Computed values

r²SCAN run on Ga2O3 in C2/m, β-gallia-type structure, axes b < c < a, β = 104°, in shear on (100) along [001], other stresses relaxed finished: lowest Christoffel eigenvalue ρv² over all propagation directions at 21% shear strain = 14.8 GPa
r²SCAN run on SiO2 in P3121, α-quartz structure, in tension along [10-11], other stresses relaxed (remark: the indices depend on the axes' setting, which may be turned 180° about c from the usual one) finished: stiffness of the softest long-wavelength acoustic mode at a tensile strain of 30% = 26.7 GPa
GGA-PBEsol run on Fe in Im-3m, fully relaxed (110)[1-10] shear deformation finished: lowest Christoffel eigenvalue ρv² over all propagation directions at 21% shear strain = 16.4 GPa
r²SCAN run on Al in Fm-3m, under a constant hydrostatic pressure of 4 GPa, in tension along [100], other stresses relaxed, stress and strain counted from the hydrostatic state finished: stiffness of the softest long-wavelength acoustic mode at a tensile strain of 17.5% = 11.1 GPa